Calculated properties

r2SCAN ΔSCF on r2SCAN+rVV10 geometries gives an O atom (bonded to Mo) of intact adsorbed MoOCl4 on fluorinated m-HfO2(-111) at a coverage of 18.3 F atoms nm⁻² (surface coverage 0.76 nm⁻²) (remark: its lab check passed, but had no case like this; the surface is metastable, as it has a lower form) an O 1s BE (vs. E_vac of the adsorbate-free surface, one-point calibration to experiment) of 538.00 eV, a ΔBE(O 1s) vs. the substrate peak of 0.17 eV, an initial-state component of the O 1s binding energy shift with respect to the substrate line of 0.45 eV and a final-state (screening) contribution to the O 1s binding energy shift from the substrate line of -0.28 eV.